First-principles data

Calculations on Ba₂GePd₆Zn in C2/m with r2SCAN yield an elastic constant (C11) of 117 GPa, an elastic constant (C12) of 61.1 GPa, an elastic constant (C13) of 58.6 GPa, an elastic constant (C22) of 115 GPa, an elastic constant (C23) of 60.0 GPa and an elastic constant (C33) of 109 GPa.